DFT results

Formula	Space group	Functional	Shortest P–neighbor distance in the first coordination shell [angstrom]	First-shell P bond distance (max.) [angstrom]
Ga4In3P6As	Cm	r2SCAN	2.350	2.547
Ca5P8	C2/m	HSE06	2.145	2.294
Ga6InP4Sb3	Cm	r2SCAN	2.351	2.565
Ga6PAs5	Cm	r2SCAN	2.376	2.383